Simulation summary

PBEsol on r2SCAN+rVV10 geometries gives 180° domain wall on (010) in ferroelectric orthorhombic Pca2_1 HfO₂ with F substituted for O at the wall (with the tetragonal pattern reversed and the polar layers in register, which is locally Pbca, charge +1, defect at (0.25, 0.25, 0.25) of the non-polar parent's cell, 4-fold O site, one defect per 53 Å² of wall) (remark: not checked against measurements; uncorrected for its images' field, which can attract the wall) a defect-to-DW binding energy (positive means attraction) of 0.000 eV and an absolute energy difference between the two domains of 0.000 eV.

r2SCAN+rVV10 + harmonic transition-state theory on rescaled rev-vdW-DF2 geometries and vibrations predicts that O diffusing outward at the Rh(111) surface (the most weakly bound atom of an adsorbed layer of 5.3 O atoms/nm² (3 per cell), with the others left on the surface, from its most stable site up to 2.15 Å deep to that on the surface) (remark: not checked against measurements; the slab may have a lower magnetic state) has a lg(k/s⁻¹) at 200 °C of 11.4, a lg(k/s⁻¹) at 300 °C of 11.7 and a lg(k/s⁻¹) at 400 °C of 11.9.

r2SCAN+rVV10 predicts that Si-doped antipolar orthorhombic Pbca HfO₂ with 6.25% of the cation sites occupied by Si (clamped to the polar phase's (001) plane at -1% biaxial strain, in its own lowest orientation, one quasi-random Hf30Si2O64 cell) (remark: not checked against measurements) has an energy relative to the polar o-phase (Pca2_1) film of 7.2 meV per formula unit.

RPA+rSE@PBEsol//r2SCAN+rVV10 predicts that HfCl4 adsorbed on α-quartz SiO2(0001) with 9.7 F per nm² (coverage 0.70 per nm², intact) (remark: not checked against measurements) has an energy of adsorption, negative when adsorption is favorable of -0.42 eV.

optB86b-vdW on r2SCAN geometries gives tantalum diffusion via vacancies in scandium trialuminide in Pm3̄m (on Al's site, paired with a vacancy of Al) (remark: the same calculation in r2SCAN missed its lab check; sensitive to the numerical settings) an activation energy of diffusion at a fixed vacancy concentration of 1.34 eV.

RPBE//rev-vdW-DF2 predicts that OBO(ads) → BO(ads) + O(ads) on the Ir(111) surface (remark: not checked against measurements) has an energy of reaction with all species adsorbed separately of 0.55 eV.

HSE06 on r2SCAN geometries gives ZnO (P63mc) with B on 2.78% of the Zn sites (1.2×10²¹ cm⁻³) (periodic array of neutral dopants, at the undoped r2SCAN lattice, no spin-orbit coupling) (remark: this method missed its lab check) a Fermi level with the valence band maximum set to zero of 3.531 eV, an optical band gap widening of 1.162 eV, an electron optical effective mass of 0.447 mₑ and an unscreened plasma frequency of 1.90 eV.

r2SCAN+rVV10 gives an m-HfO₂ (1̄11) slab in vacuum (P21/c, 6 cation layers) (bare, doped with 1 La for Hf and 1 F for O per 44 Å² cell, dopants in the outermost cation layer) (remark: this method missed its lab check) a dopant segregation energy (mid-film reference, negative when segregation is favored) of -2.795 eV per La.

r2SCAN-D4//ωB97X-D3(BJ) predicts that gaseous FeCp⁻ (quintet, anion of: (cyclopentadienyl)iron) (remark: the triplet is spin-contaminated, so the true gap may differ much) has an electronic energy difference (triplet minus quintet) of 0.59 eV.

RPBE//rev-vdW-DF2 predicts that splitting of chemisorbed CH₂NH into adsorbed CH₂N and a hydrogen adatom on Si-terminated MoSi₂(112) with the tetragonal structure (remark: not checked against measurements) has an energy of reaction with all species adsorbed separately of -0.09 eV.

r2SCAN + T-matrix and Boltzmann transport gives B_O in magnesia (charge +3, B relaxed off the site, like an interstitial beside a vacancy, no free-carrier scattering) (remark: this method missed its lab check on dopants that give free carriers; the defect's scattering is probably a little low) a defect density required to reduce the lattice thermal conductivity by 10% at 300 K of 1.6e+19 cm⁻³ and a defect density required to reduce the lattice thermal conductivity by 50% at 300 K of 2.2e+20 cm⁻³.

HISS gives O vacancy in the vicinity of the a-Al₂O₃/a-ZrO₂ interface (5.6 Å into the amorphous ZrO2 from interface 2, at a site bonded to 3 Zr) (remark: one site in one model; a nearby site is lower; a lower state of another sort isn't counted; the same calculation in HSE06 missed its lab check) a (+1/0) charge transition level above the VBM of amorphous ZrO₂ of 4.35 eV.

r2SCAN with spin–orbit coupling + Boltzmann transport with a constant mean free path predicts that antiperovskite La₃PbC (r2SCAN structure) (remark: the same calculation in r2SCAN missed its lab check) has an ordinary low-field Hall coefficient RH at 295 K (negative for electrons) of -7.25 ×10⁻¹⁰ m³/C.

DFT-r2SCAN predicts that monoclinic (P21/c) ZrO2 with Al on 12.5% of the cation sites and compensating vacancies on 3.12% of the O sites, with the dopants filling adjacent cation planes in turn, normal to the polar phase's a axis (stress-free, Zr28Al4O62 cell) (remark: not checked against measurements) has a pseudocubic lattice parameter, shortest axis of 5.142 angstrom, an intermediate pseudocubic lattice parameter of 5.158 angstrom and a max(apc, bpc, cpc) of 5.285 angstrom.

PBEsol ΔSCF on r2SCAN geometries gives an O atom (bonded to 2 Hf at 2.11 to 2.27 Å and 2 Zr at 2.19 to 2.23 Å; 2.6 Å from the defect's centre; 4.1 Å into the orthorhombic Hf0.5Zr0.5O2 from the electrode's outer plane that the polarization points away from) at interstitial H (2.2 Å into the orthorhombic Hf0.5Zr0.5O2 from the electrode's outer plane that the polarization points away from) in a stack of orthorhombic-phase Hf₀.₅Zr₀.₅O₂ with TiN(111) top and bottom electrodes and 5.6 O atoms added per nm² (remark: atoms' shifts narrowly missed their lab check; one small model of the interface; the oxide has a head-to-head domain wall; the oxide's binding energies are probably too high) an O 1s CEBE (zero at EF, scale calibrated to one measured line) of 531.54 eV.

r2SCAN with spin–orbit coupling predicts that titanium silicocarbide MAX phase (remark: not checked against measurements) has an AFS (sum of spin-up and spin-down) of 19.9 Å⁻², a Fermi velocity averaged over the Fermi surface of 5.66 ×10⁵ m/s and a density of states at the Fermi level of 0.358 states/(eV atom).